First-principles data

## tetragonal YHfCu4 (P4/mmm)
r2SCAN results
ΔEf: -0.1 eV atom⁻¹

## Ni2Al9 (P21/c), neutral Al vacancy (site 5 of 5), 44-atom cell, Al-rich
SG4 results
remark: doubtful: it includes the strain energy of another functional's geometry
formation energy: 1.3 eV